Calculated properties

a-InGaZnO4, In atom (neighbours O at 2.01, 2.11, 2.16 and 2.30 Å; H at 1.75 Å; nearest metal Ga at 3.01 Å; 1.75 Å from the defect) at an O vacancy holding one H (charge -1; as H on metal; the missing O was bonded to 3 In and 1 Zn; nearest metals Zn at 1.6 Å, In at 2.0 Å, In at 2.3 Å, In at 2.5 Å and Ga at 3.6 Å)
functional: HSE06 ΔSCF on r2SCAN geometries
remark: not checked against measurements; a learned potential made the glass; metals trap two of the electrons, and in HSE06 such forms are almost never as stable as charge +1; without the cell's charged background, about 0.2 eV higher per unit of positive charge
In 3d BE shift vs. mean In BE of the defect-free film: -0.32 eV

a-SiO2 slab with 4.1 surface OH per nm², reaction O-H* + HfCp2Me2 → O-Hf(C5H5)2Me* + CH4 (HfCp2Me2 = bis(cyclopentadienyl)dimethylhafnium) at a full inhibitor layer of acetic acid (bound by AcOH + OH* → C2H3O2* + H2O; 3.4 per nm²), less one molecule per cell,, 1.45 nm² of surface per supercell
functional: r2SCAN+rVV10
remark: not checked against measurements; one patch of a glass that a learned potential made; the slab has a lower form
energy of the transition state with respect to the separated reactants: -0.04 eV
activation energy from the adsorbed state: 0.73 eV
ΔETS, inhibited minus uninhibited surface, each at its best site: 0.69 eV
reaction energy before product desorption, relative to the separated reactants: -2.01 eV
reaction energy including product desorption, relative to the separated reactants: -2.29 eV

a-HfO2 slab with 6.7 surface OH per nm², reaction O-H* + Hf(OtBu)4 → O-Hf(OtBu)3* + tBuOH (Hf(OtBu)4 = tetrakis(tert-butoxo)hafnium) at a full inhibitor layer of butanethiol (bound by BuSH + OH* → C4H9S* + H2O; 3.3 per nm²), 1.19 nm² of surface per supercell
functional: ωB97M-V//r2SCAN+rVV10
remark: not checked against measurements; a surface atom is drawn up, over an unknown barrier; an unconfirmed saddle; one patch of a glass that a learned potential made
energy of the transition state with respect to the separated reactants: 0.22 eV
ΔETS, inhibited minus uninhibited surface, each at its best site: 2.35 eV